Computed values

According to r2SCAN+rVV10, rhombohedral LaCuO2(11-20)/hexagonal CdS(10-10) has a work of separation of 0.74 J/m², a shortest distance across of 2.28 Å and an interface dipole of -1.85 eV.
At the r2SCAN+rVV10 level, the interface between Os(0001) and VB(101) shows a work of separation of 4.72 J/m², a work of adhesion (at most twice the metal's surface energy) of 4.72 J/m², a contact angle of 73 degrees and a spacing of 1.60 Å.
At the r2SCAN with HSE06 band edges level, the interface between Pt2Te3 and GaN(000-1) (remark: this method failed its lab check) shows an electron barrier of 2.49 eV and a hole barrier of 0.66 eV.
According to r2SCAN+rVV10, cubic MgAg(100)/cubic InAs(110) has a shortest distance across of 2.59 Å and an interface dipole of -0.30 eV.
At the r2SCAN+rVV10 with HSE06 band edges level, an orthorhombic Bi2SiO5(110)/tetragonal Ga2AsP(112) [zincblende (110)] stack shows a valence offset (film less substrate) of -2.57 eV.
At the HSE06 + SOC level, Zn0.0625Mg0.9375Te/Zn0.3125Mg0.6875Te on Zn0.3125Mg0.6875Te(001) shows an electron barrier from the first layer into the second of -0.185 eV, a hole barrier from the first layer into the second of -0.179 eV, a calculated first layer's gap of 2.909 eV and a calculated second layer's gap of 2.545 eV.
According to r2SCAN with HSE06's opening, SiO2(amorphous)/HfO2(largely crystalline) with a layer of 50% Ce–50% Mg mixed oxide (remark: a learned potential made the glass) has a calculated slab gap of 2.634 eV.
At the r2SCAN with HSE06 band edges level, the interface between AuGa2 and Si(111) (remark: this method failed its lab check) shows an electron barrier of 0.66 eV and a hole barrier of 0.46 eV.
At the r2SCAN+rVV10 with HSE06 band edges level, a tetragonal CuGaTe2(110)/half-Heusler LiAlSi(110) stack shows a valence offset (film less substrate) of -0.42 eV and a conduction offset (film less substrate) of 0.32 eV.
At the r²SCAN level, V3Si on Si(111), with segregated Pt shows an interface energy of 0.18 J/m².
At the r2SCAN+rVV10 level, the WSSe/MoxW1−xS2 (x = 0.5) vdW heterojunction shows a binding energy of 18.04 meV/Å², a spacing of 3.47 Å and an interface dipole of -0.075 eV.
At the r2SCAN+rVV10 level, D03 Fe3Si(111)/hexagonal Sc2O2S(0001) (remark: this method failed a lab check: work of separation) shows a work of separation of 1.80 J/m².
According to r²SCAN, the interface between Ti5Si3 and InP(001) has an interface energy of 0.09 J/m².
According to r2SCAN+rVV10, I4/mcm Ta2Ni(110) on Fm-3m GeTe(111) has a shortest distance across of 2.33 Å and an interface dipole of 0.05 eV.
At the r²SCAN level, the interface between LaIr5 and CdTe(110) shows an interface energy of -0.93 J/m².
According to r2SCAN+rVV10, R-3m PtCoO2(0001) on I4/mmm SnF4(001) (remark: this method failed a lab check: work of separation) has a work of separation of 1.35 J/m².
According to r2SCAN+rVV10 with HSE06 band edges, Im-3m Mo(110) on I-42d CuGaS2(101) (remark: this method failed a lab check: a barrier's change between two metals on one substrate) has an electron barrier of 0.78 eV and a hole barrier of 1.40 eV.
According to r2SCAN+rVV10, orthorhombic CaNb2O4(011)/monoclinic HfO2(10-1) has a work of separation of 2.80 J/m², a shortest distance across of 1.96 Å and an interface dipole of 0.31 eV.
According to r2SCAN+rVV10 with HSE06 band edges, a hexagonal AlN(11-20)/rhombohedral ScBO3(10-11) stack has a valence offset (film less substrate) of 2.22 eV and a conduction offset (film less substrate) of 1.55 eV.
At the r2SCAN+rVV10 with HSE06 band edges level, an orthorhombic TaVO5(101)/cubic C(100) stack shows a valence offset (film less substrate) of -1.91 eV and a conduction offset (film less substrate) of -3.72 eV.
According to r2SCAN+rVV10, Fd-3m LaRu2(111) on C2/m Lu2Si2O7(110) (remark: this method failed a lab check: work of separation) has a work of separation of 1.21 J/m².
At the r2SCAN+rVV10 with HSE06 band edges level, the SnSe2/WTeSe vdW heterojunction (remark: this method failed a lab check: barrier for holes) shows a hole barrier from the lower sheet into the upper of 1.001 eV.
According to r2SCAN+rVV10, TiN(001) on KCl(001) (rock salt structure) (remark: this method failed a lab check: a work of adhesion's change between two substrates) has a work of separation of 0.33 J/m², a work of adhesion (at most twice the metal's surface energy) of 0.33 J/m² and a contact angle of 144 degrees.
At the r2SCAN+rVV10 level, P63/mmc Ru(10-11) on I-42d ZnSnSb2(101) (remark: this method failed a lab check: work of separation) shows a work of separation of 2.69 J/m².